RPBE+D3 gives a (101) film of CuO (about 10 Å thick, with S for the outermost O) an electronic DOS in a window of about ±0.2 eV centered on the Fermi energy of 0.493 states/eV per atom.
PBE predicts that trigonal NbSiC2 (space group No. 156) has an electronic DOS in a window of about ±0.2 eV centered on the Fermi energy of 0.250 states/eV per atom, a Voigt–Reuss–Hill shear modulus of 74.61 GPa, an E_Hill of 198.4 GPa, an elastic constant C11 of 338.6 GPa, an elastic constant C12 of 100.6 GPa and an elastic constant C13 of 125.0 GPa.